When Sr4In2N (001) (I41/amd, #141) is calculated with r2SCAN, the E_surf is 0.65 J/m2.
We ran r2SCAN on Ce3FeC3 (112) (Cmcm, #63) and found that its E_surf is 1.25 J/m2.
We ran r2SCAN on Hf2CuSi2 (31-1) (C2/m, #12) and found that its E_surf is 1.97 J/m2.
We ran r²SCAN+rVV10 on AgZn3InS5 (011) (P1, #1) and found that its E_surf is 0.56 J/m2.
We ran r²SCAN+U on the (001) surface of MgNi4O8 (Imm2) and found that its E_surf is 0.65 J/m2.
We ran r2SCAN on the (331) surface of Sc2Ir6B (Fm-3m) and found that its E_surf is 2.80 J/m2.
When the (010) surface of La5B4N9 (Pbcm) is calculated with r2SCAN, the E_surf is 1.07 J/m2.
We ran r²SCAN+rVV10 on the (102) surface of Hg3ZnS4 (I-42m) (remark: perhaps lowered by a distortion) and found that its E_surf is 0.42 J/m2.
When Ca5Ni9As7 (21-30) (P-6, #174) (spin-paired calculation) is calculated with r2SCAN, the E_surf is 0.87 J/m2.
When LiErW2O8 (011) (P2/c, #13) is calculated with r2SCAN, the E_surf is 0.58 J/m2.
When the (012) surface of Hf4NiN2 (Cmcm) (no spin) is calculated with r2SCAN, the E_surf is 2.25 J/m2.
We ran r2SCAN on the (100) surface of Ba3Al2N4 (Pnna) and found that its E_surf is 0.91 J/m2.
We ran r2SCAN on the (013) surface of HfCuSi (Pnma) and found that its E_surf is 2.07 J/m2.
When Mg4Mn5Te3O18 (010) (P-1, #2) is calculated with r²SCAN+U, the E_surf is 1.10 J/m2.
We ran r2SCAN on the (11-21) surface of SrP (P-62m) (remark: may be polar) and found that its E_surf is 0.85 J/m2.
When the (100) surface of maslovite (BiPtTe) is calculated with RPBE, the E_surf is 0.25 J/m2.
We ran r²SCAN+rVV10 on Rb3K3Zn4Sn3Se13 (10-14) (R3m, #160) (remark: perhaps lowered by a distortion) and found that its E_surf is 0.31 J/m2.
We ran r2SCAN on OsAl31 (100) (Pm-3m, #221) and found that its E_surf is 1.10 J/m2.
We ran r2SCAN on Fe4CoGa2 (0001) (R-3m, #166) and found that its E_surf is 1.65 J/m2.
When β-mercury sulfide (100) is calculated with r2SCAN, the E_surf is 0.19 J/m2.
When the (001) surface of calcium peroxide (CaO2) (I4/mmm, #139) is calculated with r2SCAN, the E_surf is 0.21 J/m2.
We ran r2SCAN on the (22-1) surface of NaInGe2O6 (C2/c) and found that its E_surf is 1.07 J/m2.
We ran r²SCAN+rVV10 on USnTe4 (001) (Imm2, #44) (remark: perhaps lowered by a distortion) and found that its E_surf is 0.21 J/m2.
When Cu11Ga3 (071) (Amm2, #38) is calculated with r2SCAN, the E_surf is 1.32 J/m2.
When the (11-20) surface of Zr5Sb3P (P63/mcm) is calculated with r2SCAN, the E_surf is 1.31 J/m2.
We ran r2SCAN on the (110) surface of Y2Ti3O8Cl2 (Pbcn) and found that its E_surf is 0.55 J/m2.
We ran r²SCAN+rVV10 on YZrRu2 (102) (P4/mmm, #123) and found that its E_surf is 2.32 J/m2.
When the (011) surface of ScRh2Sn2 (Pmmn) is calculated with r2SCAN, the E_surf is 1.21 J/m2.
When MnNi4Ga3 (0001) (R-3m, #166) is calculated with r2SCAN, the E_surf is 1.53 J/m2.
We ran r²SCAN+rVV10 on AgSbTe (201) (Pnma, #62) (remark: perhaps lowered by a distortion) and found that its E_surf is 0.35 J/m2.
We ran r²SCAN+rVV10 on Ti2ReOs (110) (Fm-3m, #225) and found that its E_surf is 3.41 J/m2.
We ran r2SCAN on Sr2AlO4 (001) (I4/mmm, #139) and found that its E_surf is 0.67 J/m2.